amorphous SiO2 with 4.1 OH per 100 Å² of surface, tetrakis(dimethylamido)hafnium adsorbed on a full inhibitor layer of butanoic acid (bound by nPrCOOH + OH* → C4H7O2* + H2O; 3.4 per nm²), slab cell with a surface area of 1.45 nm² by r2SCAN+rVV10 (remark: not checked against measurements; one patch of a glass that a learned potential made; the slab has a lower form) -> non-dissociative adsorption energy (negative if bound) -0.84 eV
single gas-phase pair of neutral H and Ar atoms, lowest-lying state found, measured from the free-atom dissociation limit by scalar-relativistic PBE0 (remark: not checked against measurements) -> interaction energy at a separation of 0.05 Å 3727.0 eV, interaction energy at a separation of 0.07 Å 2390.8 eV, interaction energy at a separation of 0.1 Å 1433.3 eV, interaction energy at a separation of 0.125 Å 1013.9 eV, interaction energy at a separation of 0.15 Å 753.6 eV, interaction energy at a separation of 0.2 Å 463.1 eV
zinc-blende GeSi, point defect Sn_Si, ordered model, charge q = 0 by DFT-PBEsol -> tin–germanium distance for the 4 closest germanium neighbors 2.57 Å, harmonic tin–germanium stretch constant for the 4 closest germanium atoms 7.5 eV/Å²
β-gallium(III) oxide (space group C2/m), point defect V_Ga, gallium site having 4 oxygen neighbours, mean distance 1.84 Å, excess of spin-up over spin-down worth 1 μB at charge -2 and 0 μB at charge -3, charge -2 relaxed to a metastable form by DFT-r2SCAN (remark: one charge is never the lowest (negative U); such energies were too low in their lab check) -> vertical emission energy for recombination of a conduction band electron with the defect in charge state -2 0.95 eV, vertical photoionisation energy for electron release from charge state -3 2.34 eV
single missing O atom in a stack of amorphous Al2O3 between two TiN(001) electrodes with 5.2 further O atoms per nm², in amorphous Al2O3, 5.9 Å from the outermost electrode layer at interface 1, site with 3 Al nearest neighbours, areal density 8.6×10¹³ cm⁻² by LAK (remark: one site in one model; includes a wider rearrangement of the stack; a lone defect's would differ; not checked against measurements) -> E_form (EF = electrode Fermi level, μ referenced to molecular O2) 5.95 eV, ΔE_scav for O from this site to an interstitial position in the bulk-like part of the electrode (< 0 favourable) 7.66 eV, energy change on transferring O from this site to a pre-existing N vacancy in the gate metal (negative if favorable) 1.21 eV, reaction energy for moving this site's oxygen atom to the nearer interface (negative = exothermic) 3.34 eV
isolated Ir adatom on W(110) under 3% biaxial compressive strain by DFT-PBEsol (remark: the same calculation in r2SCAN+rVV10 missed its lab check on metal adatoms) -> energy of adsorption from the free atom (negative for stable adsorption) -8.390 eV
gas-phase reaction MoO2Br2 + SiH(OSiH3)3 → MoH(O)(OSi(OSiH3)3)Br2, second reactant: a molecular model of a hydride; surface modeled: silica by ωB97X-D3(BJ) -> q(Mo) (Hirshfeld, reactant 1) 0.83 e, Si–H bond length (reacting bond, second reactant) 1.47 Å, Mayer bond order of the reacting Si-H bond in the second reactant 0.97, q(Si) (Hirshfeld, reacting atom of reactant 2) 0.56 e
HF adsorbed on the clean NiO(100) surface, intact molecule, surface coverage 0.73 nm^-2 by r2SCAN+rVV10 (remark: no Hubbard U; at best metastable, as a reacted form is lower in r2SCAN+rVV10) -> deformation energy of the substrate 0.16 eV, adsorbate distortion energy 0.53 eV, adsorbate-surface interaction energy E_int at the adsorbed geometry -1.41 eV, dispersion component of the adsorption energy from the nonlocal correlation functional -0.09 eV, ZPE change on adsorption 0.02 eV, maximum harmonic frequency of the adsorbate 1638 1/cm